BaAu4In4 in I422, #97 was studied in DFT-r2SCAN, where its ΔEf equals -0.44 eV/atom.